CsMoCl4 (Cmcm) by r2SCAN+U+rVV10 → density 3.28 g/cm3, formation energy with respect to competing phases 123 meV per atom
delta1-molybdenum mononitride by DFT (PBE) → density 8.97 g/cm3, formation energy with respect to competing phases 99 meV per atom, cohesive energy per atom 6.10 eV/atom, total DOS at the Fermi energy 0.55 per eV per atom; vs lab value: MoN (phase not stated): density = 9180 kg/m³, or 9.18 g/cm³
CsCu2Br3 (Cmcm) by r2SCAN meta-GGA → density 4.71 g/cm3, formation energy with respect to competing phases -17 meV per atom, cohesive energy per atom 3.02 eV/atom
LiGaSiO4 (Fdd2) by r2SCAN meta-GGA → density 3.08 g/cm3, cohesive energy per atom 5.46 eV/atom
potassium tetrafluorocuprate(II) (Cmce) by r2SCAN meta-GGA → density 3.35 g/cm3, cohesive energy per atom 3.86 eV/atom; vs lab value: K2CuF4 (tetragonal): density = 3.31 g/cm³ (298 K, X-ray density)
Pd2Au7P (Cmmm), no spin by r2SCAN meta-GGA → density 15.86 g/cm3, cohesive energy per atom 3.63 eV/atom, total DOS at the Fermi energy 0.34 per eV per atom
CsCuTeSe2 (C2/c) by r2SCAN+rVV10 → density 5.22 g/cm3, cohesive energy per atom 3.11 eV/atom
cubic AlV2O4 by r2SCAN meta-GGA → density 4.57 g/cm3, formation energy with respect to competing phases -53 meV per atom, cohesive energy per atom 6.30 eV/atom, total DOS at the Fermi energy 0.16 per eV per atom
RhSbSe2S (Pnma) by r2SCAN meta-GGA → density 6.14 g/cm3, formation energy with respect to competing phases 23 meV per atom, cohesive energy per atom 3.65 eV/atom
K2AgCoBr6 (P2_1/c) by r2SCAN+rVV10 → density 4.36 g/cm3, formation energy with respect to competing phases 20 meV per atom, cohesive energy per atom 2.96 eV/atom, total DOS at the Fermi energy 0.16 per eV per atom
NaCuFe2S4 (Pmn2_1) by r2SCAN meta-GGA → density 3.35 g/cm3, formation energy with respect to competing phases 25 meV per atom, cohesive energy per atom 3.96 eV/atom
K3Cu3NiF12 (R-3m) by r2SCAN meta-GGA → density 4.03 g/cm3, cohesive energy per atom 3.87 eV/atom, total DOS at the Fermi energy 0.126 per eV per atom
scandium oxychloride (Pmmn) by optB86b-vdW → density 2.88 g/cm3, formation energy with respect to competing phases 18 meV per atom
Li3MgNi4O8 (P2/m) by r2SCAN meta-GGA → density 4.94 g/cm3, formation energy with respect to competing phases 22 meV per atom, cohesive energy per atom 4.65 eV/atom, total DOS at the Fermi energy 0.09 per eV per atom
Ba2EuMg3Cu3 (Amm2) by DFT (PBE) → density 4.66 g/cm3, formation energy with respect to competing phases 43 meV per atom, cohesive energy per atom 2.38 eV/atom, total DOS at the Fermi energy 0.85 per eV per atom
NiCoF6 (P2_1/c) by r2SCAN+U → density 4.29 g/cm3, formation energy with respect to competing phases 18 meV per atom